Calculated properties

[r2SCAN+rVV10] Ca4BiBr5 in C2/m: volume = 33.0 Å³/atom
[DFT-PBE] LiLuIrSb in F-43m: volume = 17.9 Å³/atom
[DFT-r2SCAN] Sr2LuTaO6 in I4/m: volume = 13.8 Å³/atom
[DFT-r2SCAN] BiIrSe in Pmn21: volume = 22.2 Å³/atom